Task: estimate the r2SCAN+rVV10 result for a (010) slab of RuSeTe (Pmn2₁) (18.5 Å thick film).
Answer: E_surf 1.34 J/m2

Task: estimate the PBEsol result for Al₂AsInP₂ (P3m1).
Answer: lattice parameter a 4.005 Å and unit-cell parameter c 9.856 Å

Task: estimate the r2SCAN result for a (001) slab of AlCu (C2/m) (21.6 Å thick film).
Answer: mean density of states in a window of roughly ±0.2 eV centred on E_F 0.280 states/eV per atom

Task: estimate the PBE result for a sheet of NiPSeS2 (remark: not the ground state).
Answer: nearest-neighbor distance averaged over all atoms 2.171 Å, thickness between the outermost atoms 3.290 Å, lattice parameter a 5.929 Å, unit-cell parameter b 10.35 Å, average S nearest-neighbor distance 2.069 Å and average Se nearest-neighbor distance 2.224 Å

Q: What does RPBE give for S substituting for Br in CsK3Br4 (Im-3m) (1 in 16) (remark: doubtful: it includes the strain energy of another functional's geometry)?
A: The substitutional energy is 2.86 eV.

Q: What does LDA give for Ge₅Sn₃ (P-43m)?
A: The formation energy from the elements is 0.05 eV per atom.

Task: estimate the MACE-MPA-0 (machine-learned potential) result for a (001) slab of Ge₂O₆Sn (C2/c) (5.3 Å thick film).
Answer: E_surf 1.10 J/m2

Q: What does LDA give for AsB₆P₄Sb (C222)?
A: The m_e* is 0.35 m₀.